DFT results

Q: What does r²SCAN give for Ti2CaPbO6 (space group I-42m) (in the PbCaHf2O6 lattice)?
A: The average distance from each atom to its closest neighbor is 2.167 angstrom and the mean bond length between the Ti site and its 6 nearest neighbours is 2.039 angstrom.

Q: What does r²SCAN give for Ru3SiGe4 (space group P3m1) (-2.25% biaxial strain in the (0001) plane, other dimensions held)?
A: The average distance from each atom to its closest neighbor is 2.394 angstrom, the shortest Si nearest-neighbour distance is 2.363 angstrom and the longest Si bond length in the first coordination shell is 2.555 angstrom.

Task: estimate the PBE result for Na3Ag2Cl5 (space group C2/m) (+1.5% uniaxial strain along [001], other dimensions held).
Answer: average distance from each atom to its closest neighbor 2.827 angstrom, shortest Ag nearest-neighbour distance 2.826 angstrom and longest Ag bond length in the first coordination shell 2.830 angstrom

Q: What does PBEsol give for RuCo3GeSi3 (space group R3) (+1.5% biaxial strain in the (0001) plane, other dimensions held)?
A: The average distance from each atom to its closest neighbor is 2.336 angstrom, the shortest Si nearest-neighbour distance is 2.322 angstrom and the longest Si bond length in the first coordination shell is 2.906 angstrom.

Q: What does PBE+D3(BJ) give for In6Ga2Se5S3 (space group Pm) (-2.4% biaxial strain in the (001) plane, other dimensions held)?
A: The average distance from each atom to its closest neighbor is 2.497 angstrom, the shortest In nearest-neighbour distance is 2.496 angstrom and the longest In bond length in the first coordination shell is 2.761 angstrom.

Task: estimate the PBEsol result for Al3InMg2O8 (space group Cm) ((100) in-plane biaxial strain of -2.4%, no out-of-plane cell relaxation).
Answer: average distance from each atom to its closest neighbor 1.882 angstrom, shortest Al nearest-neighbour distance 1.784 angstrom and longest Al bond length in the first coordination shell 2.003 angstrom

Task: estimate the PBE+D3(BJ) result for BiAuAsBr (space group R3m) (under uniaxial strain of +1.6% in the [1-100] direction, other dimensions fixed).
Answer: average distance from each atom to its closest neighbor 2.824 angstrom, shortest Bi nearest-neighbour distance 2.945 angstrom and longest Bi bond length in the first coordination shell 3.311 angstrom

Task: estimate the LDA result for NiSi2 (space group Fm-3m) ((110) in-plane biaxial strain of -2.4%, no out-of-plane cell relaxation).
Answer: average distance from each atom to its closest neighbor 2.269 angstrom, shortest Si nearest-neighbour distance 2.269 angstrom and longest Si bond length in the first coordination shell 2.290 angstrom

Task: estimate the r²SCAN result for GeSiO4 (space group Ima2) (in the SnSiO4 lattice).
Answer: average distance from each atom to its closest neighbor 1.701 angstrom and mean bond length between the Ge site and its 4 nearest neighbours 1.781 angstrom

Q: What does PBE give for a two-dimensional crystal of ReSSe?
A: The average distance from each atom to its closest neighbor is 2.440 angstrom, the z_max − z_min of the atomic positions is 3.396 angstrom, the cell length a is 3.105 angstrom, the cell parameter along the b axis is 5.869 angstrom and the mean bond length between the Re site and its 6 nearest neighbours is 2.484 angstrom.

Q: What does PBEsol give for GeO2 (space group P63/mmc) (remark: doubtful)?
A: The average distance from each atom to its closest neighbor is 1.735 angstrom, the cell length a is 5.668 angstrom, the unit-cell parameter c is 9.255 angstrom and the mean bond length between the Ge site and its 4 nearest neighbours is 1.735 angstrom.

Task: estimate the PBE+D3(BJ) result for PtSn2S5Se (space group Cm) ((100) in-plane biaxial strain of +3%, no out-of-plane cell relaxation).
Answer: average distance from each atom to its closest neighbor 2.481 angstrom, shortest S nearest-neighbour distance 2.392 angstrom and longest S bond length in the first coordination shell 2.638 angstrom

Q: What does PBE give for NiMnSeTe (space group P3m1) (in the MnZnSeTe lattice) (remark: doubtful)?
A: The average distance from each atom to its closest neighbor is 2.737 angstrom and the mean bond length between the Ni site and its 7 nearest neighbours is 2.779 angstrom.

Task: estimate the PBEsol result for Cu5Ca (space group P6/mmm) (in the YCu5 lattice).
Answer: average distance from each atom to its closest neighbor 2.533 angstrom and mean bond length between the Ca site and its 18 nearest neighbours 3.083 angstrom

Q: What does PBE+D3(BJ) give for NbWSn2S8 (space group Cm) (+3% uniaxial strain along [100], other dimensions held)?
A: The average distance from each atom to its closest neighbor is 2.447 angstrom, the shortest W nearest-neighbour distance is 2.360 angstrom and the longest W bond length in the first coordination shell is 2.446 angstrom.

Q: What does r²SCAN give for cubic perovskite TiBaO3 (shear strain of +5.4% between the [001] and [110] directions)?
A: The average distance from each atom to its closest neighbor is 2.154 angstrom, the shortest Ba nearest-neighbour distance is 2.773 angstrom and the longest Ba bond length in the first coordination shell is 2.881 angstrom.

Task: estimate the PBE result for BiCu2SbS4 (space group P21/m) (under uniaxial strain of +2.4% in the [010] direction, other dimensions fixed).
Answer: average distance from each atom to its closest neighbor 2.379 angstrom, shortest Bi nearest-neighbour distance 2.592 angstrom and longest Bi bond length in the first coordination shell 2.701 angstrom

Task: estimate the PBEsol result for Co9NbTaTi (space group P4mm) ((001) in-plane biaxial strain of +2.4%, no out-of-plane cell relaxation).
Answer: average distance from each atom to its closest neighbor 2.540 angstrom, shortest Nb nearest-neighbour distance 2.552 angstrom and longest Nb bond length in the first coordination shell 2.583 angstrom

Q: What does r2SCAN+rVV10 give for PbBr2 (space group Cmce) ((001) in-plane biaxial strain of +3%, no out-of-plane cell relaxation)?
A: The average distance from each atom to its closest neighbor is 3.062 angstrom, the shortest Br nearest-neighbour distance is 3.062 angstrom and the longest Br bond length in the first coordination shell is 3.074 angstrom.

Task: estimate the PBEsol result for Al2CuPd (space group P-3m1) (in the AuCuAl2 lattice).
Answer: average distance from each atom to its closest neighbor 2.560 angstrom and mean bond length between the Pd site and its 8 nearest neighbours 2.575 angstrom

Task: estimate the PBE result for InCsCl2 (space group Cmcm) (in the CsAgCl2 lattice).
Answer: average distance from each atom to its closest neighbor 2.942 angstrom and mean bond length between the In site and its 5 nearest neighbours 2.953 angstrom

Q: What does PBE+D3(BJ) give for PAsO4 (space group Pnma) ((001) in-plane biaxial strain of -2.4%, no out-of-plane cell relaxation)?
A: The average distance from each atom to its closest neighbor is 1.590 angstrom, the shortest As nearest-neighbour distance is 1.829 angstrom and the longest As bond length in the first coordination shell is 1.836 angstrom.

Task: estimate the PBEsol result for GeSi4 (space group R3m) ((0001) in-plane biaxial strain of +1.5%, no out-of-plane cell relaxation).
Answer: average distance from each atom to its closest neighbor 2.377 angstrom, shortest Si nearest-neighbour distance 2.359 angstrom and longest Si bond length in the first coordination shell 2.414 angstrom

Q: What does PBE give for a sheet of MoReS3Se (+0.5% biaxial strain in its plane)?
A: The average distance from each atom to its closest neighbor is 2.419 angstrom, the z_max − z_min of the atomic positions is 3.409 angstrom, the shortest Re nearest-neighbour distance is 2.375 angstrom and the longest Re bond length in the first coordination shell is 2.520 angstrom.